Mg1 N3 Zr2 (space group C2/c) by r2SCAN -> theoretical density 5.94 g cm⁻³, energy above the lowest-energy combination of other phases 16 meV atom⁻¹, E_coh per atom 6.30 eV atom⁻¹, electronic DOS g(E_F) 0.22 per eV per atom
4H-GaN (space group P63mc) by r2SCAN+rVV10 -> theoretical density 6.15 g cm⁻³, energy above the lowest-energy combination of other phases -686 meV atom⁻¹, E_coh per atom 4.62 eV atom⁻¹; vs measured: GaN (wurtzite, P63mc): density = 6.1 g/cm³ (300 K), cohesive energy = 4.53 eV per atom